Formula; Space group; Case; Method; Result
ZnZrO3; R-3, No. 148; -; DFT-HSE06; "calculated direct gap Eg,dir 5.718 eV; direction-averaged hole mass mh (harmonic mean) 1.566 mₑ"
SnSiS2Se2; C2, No. 5; -; r2SCAN0; calculated direct gap Eg,dir 3.776 eV
RbPbTlBr6; P312, No. 149; +1.5% biaxial strain in the (11-20) plane, other dimensions held; DD-r2SCANH; calculated direct gap Eg,dir 3.653 eV
Al6N5P; P31m, No. 157; +2.4% biaxial strain in the (0001) plane, other dimensions held; EV93; calculated direct gap Eg,dir 3.276 eV
Cd4SSeTe2; P-42m, No. 111; +2.25% shear strain between [001] and [100]; DFT-HSE06; "calculated direct gap Eg,dir 1.310 eV; elastic strain energy 1.053 meV atom⁻¹; tangential stress 0.483 GPa"
CsGeSbI6; P312; -; optB88-vdW; calculated direct gap Eg,dir 2.428 eV
BaGeF4; Amm2, No. 38; -; PBEsol+D3; calculated direct gap Eg,dir 4.787 eV
HgCdSe2; Cm, No. 8; at 4 GPa; DFT-r2SCAN; calculated direct gap Eg,dir 0.270 eV